DFT results

Compound & Symmetry & Case & Method & Remark & Result \\
\hline
amorphous SiO$_2$ capped with amorphous Hf$_{0.5}$Zr$_{0.5}$O$_2$ & - & Zr atom (bonded to 6 O at 2.03 to 2.44 Å; 2.1 Å from the defect's centre; 4.8 Å into the amorphous Hf0.5Zr0.5O2 from the other interface) at an O vacancy (charge 0; 5.6 Å into the amorphous Hf0.5Zr0.5O2 from the interface) in a stack & PBEsol ΔSCF on HSE06 geometries & atoms' shifts narrowly missed their lab check; one small model of the interface; includes a wider rearrangement of the stack & E$_B$ − ⟨E$_B$⟩ for Zr 3d (average taken inside the amorphous Hf$_{0.5}$Zr$_{0.5}$O$_2$ without the defect) -1.39 eV; Zr 3d initial-state shift with respect to the average binding energy in the interior of the amorphous Hf$_{0.5}$Zr$_{0.5}$O$_2$ without the defect -0.70 eV; Zr 3d final-state shift, referenced to the mean peak position in the interior of the pristine amorphous Hf$_{0.5}$Zr$_{0.5}$O$_2$ -0.69 eV \\
Si–N bond cleavage in the silicon nitride cluster model Si(OH)$_2$F-NHSiH$_3$ by two HF molecules in aqueous solution & - & reactants plus 3 explicit H2O, preformed etchant complex conc. 1 M, associative mechanism, alt. to lowest path found & r2SCAN-D4/SMD//B3LYP-D4 & this method missed its lab check; ωB97M-V's Si-N barriers are far below those from measured etch rates & Gibbs free energy of activation ΔG‡ at 25 °C for the greatest climb from the reactants or any previously reached minimum 37.7 kJ mol⁻¹ \\
SiHF(ads) → SiH(ads) + F(ads) on clean Si-terminated ZrSi$_2$(021), axes c < a < b & - & - & optB88-vdW//rev-vdW-DF2 & the same calculation in rev-vdW-DF2 missed its lab check; the barrier may be too low, as DFT didn't follow the whole path & energy barrier for the surface reaction from the adsorbed initial state 0.54 eV \\
wurtzite GaN & - & Al-Mn pair (Al$_{Ga}$–Mn$_{Ga}$), charge +1, spin 3/2, about C1 symmetry, nucleus: Ga with 4 N at 1.93 to 2.00 Å, 3.19 Å from the atom with the most spin & DD-PBE0 on HSE06 geometries & the isotropic part lacks core polarization & isotropic hyperfine parameter a(⁶⁹Ga) 23.3 MHz; ⁶⁹Ga anisotropic hyperfine parameter b (A∥ = a + 2b) 1.58 MHz \\
AlN(10$\bar{1}$0) slab with a single H adsorbed on every top-layer N and a single OH on every top-layer Al & - & gain peak (mostly the O-H stretch of weakly hydrogen-bonded OH bonded to Al) in the infrared difference spectrum (after less before, reacting groups only, field normal to the surface, 20 cm-1 line width) of the step O-H* + MoO2Cl2 → O-MoO2Cl* + HCl, cell area 0.9 nm² & r2SCAN+rVV10 & not checked against measurements; the product may have lower forms & IR band strength gained per cell, quoted for a single line with the same peak height 16 km/mol \\
interstitial Si near the interface of Si4O5N2 on Si(001) & - & d = 1.6 Å into Si from interface 1, 5-fold Si coordination for q = +2, 4-fold for q = -1 & HSE06 & one site in one model; one charge is only metastable; the defect moves or rebonds away from this site; this method missed its lab check & E(0/-1) − E$_V$, with E$_V$ of Si 1.44 eV; trap depth below the Si conduction band, 0/-1 transition -0.31 eV; thermodynamic transition level ε(0/-1) relative to the valence band maximum of amorphous Si$_4$O$_5$N$_2$ 3.94 eV; separation between the amorphous Si$_4$O$_5$N$_2$ conduction-band edge and the 0/-1 trap level, E$_C$ − E$_t$ 2.06 eV \\
In-Ga-Zn oxide (amorphous, 4:1:1 metal atomic ratio) & - & O atom (bonded to 3 In and 1 Zn; 3.07 Å from the defect) at an O vacancy with one H 4.1 Å away (charge -1; as H on metal; the missing O was bonded to 3 In and 1 Ga; the metals nearest to the vacant site are In at 1.6 Å, In at 1.7 Å, In at 2.5 Å, In at 3.3 Å and In at 3.4 Å) & r2SCAN & such values missed their lab check; a learned potential made the glass; it may ionize in a larger cell; metals trap two of the electrons, and in HSE06 such forms are almost never as stable as charge +1 & C_Q(¹⁷O) 3.59 MHz; η (EFG) 0.35 \\
aqueous SiH(OH)$_2$-SiH$_3$ + H$_3$O⁺ reaction (acid hydrolysis of the Si–Si bond in a cluster model of silicon) & - & microsolvated by 3 additional H2O, c(etchant) = 1 mol/L, direct path without an adduct & ωB97M-V/SMD//B3LYP-D4 & this method missed its lab check; probably too high, as the hydronium must stay beside the bond & free energy of the pre-reaction complex with respect to the isolated reactants at 25 °C 30.7 kJ mol⁻¹; ΔG$_{TS}$ vs. isolated reactants (Si–O formation + Si–Si scission + 3 H transfers, T = 25 °C) 140.8 kJ mol⁻¹; free energy of the product complex with respect to the isolated reactants at 25 °C -75.2 kJ mol⁻¹ \\
interstitial H near the Si$_3$N$_4$/GaN(1$\bar{1}$00) interface & - & 1.3 Å from interface 2 in a-Si$_3$N$_4$, bonded to 1 N for q = +1 and to 1 Si for q = -1 & HSE06 & one site in one model; a metastable level; the H stays a proton, with its electrons on the stack's own atoms; this method missed its lab check; includes rebonding & vertical transition level relative to the valence band maximum of GaN, q = -1 → 0 0.97 eV; lattice relaxation energy following the vertical -1 → 0 transition 1.47 eV; ΔQ (0/-1) 2.6 amu^½ Å \\
O interstitial at the a-SiO$_2$/a-InGaZnO$_4$ interface, structural model 2 & - & in InGaZnO$_4$ (amorphous), d = 4.0 Å from interface 2, bonded neighbours 2 In + 1 Zn and 2 In + 1 Zn in charge states +2 and -2, respectively & HSE06 & one site in one model; the glass itself may hold the carrier; the defect moves or rebonds away from this site; not converged with the cell's size; this method missed its lab check; includes rebonding & ΔQ (0/-2) 17.4 amu^½ Å \\
initially clean MgO(100) in which O is replaced by 2 F, 5.7 per square nanometre & - & recoil ejection of MgF4 from the surface, outward-normal kick to the whole MgF$_4$ group incl. shared ligands, 1 Mg-O and 8 F-Mg bonds to the surface, Mg 0.16 Å below the highest atom, 1.41 nm² cell, 0 K & RPBE on r2SCAN geometries & not checked against measurements & energy to remove a neutral MgF$_4$ fragment to infinity without any relaxation 15.10 eV \\
zinc-blende GaP & F$\bar{4}$3m, No. 216 & N-O pair (N$_{P}$–O$_{P}$), charge +1, Cs symmetry, local vibrational mode: the 6th highest of 6, in a phonon gap & r2SCAN & its lab check passed, but had no case like this & harmonic wavenumber ν̃ 278 cm^-1; harmonic vibrational frequency with ¹⁸O substituted for ¹⁶O at the defect O atom 268 cm^-1 \\